First-principles data

Within HISS, N on O's site in amorphous InGaZnO4 (cooled at 270 K/ps) (at an O site originally bonded to Zn at 1.89 Å, Zn at 1.95 Å, Zn at 2.10 Å, In at 2.17 Å) (remark: a learned potential made the glass; not checked against measurements, and a related check on crystals missed; one site in one model) is found to have a (+/-) CTL below the CBM of 1.37 eV and a (+/-) CTL above the VBM of 1.96 eV.